We ran MACE-MPA-0 (machine-learned potential) on hafnium molybdenum tungsten nitride (HfMo3W2N6) in #156 and found that its formation enthalpy is -0.45 eV/atom. We ran RPA@r2SCAN on zirconium nickel silicide (Zr2Ni3Si4) in #164 and found that its formation enthalpy is -0.33 eV/atom.